Simulation summary

Q: What does Eliashberg theory (on r2SCAN's linear response, with PBEsol's spin-orbit correction) give for Ca2YTe3 in P4/nmm (spin-orbit: if heavy)?
A: The superconducting critical temperature T_c from the isotropic Eliashberg equations is 2.6 K, the anisotropic Eliashberg Tc with the r2SCAN functional (incl. SOC correction, if any) is 5.2 K, the λ is 0.79, the logarithmic moment ω_log of the Eliashberg spectral function at the r2SCAN level, after any spin-orbit correction is 6.7 meV, the electronic heat capacity coefficient calculated with r2SCAN, after any correction for spin-orbit interaction is 5.46 mJ/(mol K²) and the intrinsic London penetration depth from r²SCAN, with any correction for spin-orbit coupling is 101 nm.

Task: estimate the isotropic Eliashberg theory in PBEsol result for Pd4BH2 in Cmmm.
Answer: superconducting critical temperature T_c from the isotropic Eliashberg equations 0.2 K